Formula & Symmetry & System & Functional & Remark & Highest phonon wavenumber at q = 0 (without LO–TO splitting) [cm⁻¹] \\
\hline
Y$_2$BiO$_2$ & I4/mmm, No. 139 & +2.4% biaxial strain in the (100) plane, other dimensions held & PBEsol & without LO-TO splitting & 517 \\
NiZn$_2$ & P-3m1, No. 164 & - & PBEsol & without LO-TO splitting & 251 \\
Cu3Au-type PtCu$_3$ & - & +1% uniaxial strain along [110] & HSE06 & without LO-TO splitting & 224 \\
1T-platinum ditelluride & - & - & PBEsol+SOC & without LO-TO splitting & 169 \\
AgZn$_3$InTe$_5$ & P1, No. 1 & - & PBEsol & without LO-TO splitting & 191 \\
MoAl5 & Amm2 & - & EAM (force field) & without LO-TO splitting & 267 \\
Nb$_3$Rh & Fm-3m, No. 225 & - & PET-OMAD-S (machine-learned potential) & without LO-TO splitting & 217 \\
D022 NbPd3 & I4/mmm & - & PBEsol & without LO-TO splitting & 211 \\